{"compound": "free-standing rutile (P42/mnm) TiO2(110) slab with 6 cation layers", "system": "2×1 cell, bare, doped with 1 Ta for Ti and 1 N for O per 38 Å² cell, dopants in the outermost cation layer", "method": "one-shot HSE06 on r2SCAN+rVV10 orbitals and geometries", "remark": "the same calculation in r2SCAN+rVV10 missed its lab check", "segregation energy relative to the film centre, negative if favourable [eV per Ta]": -0.376}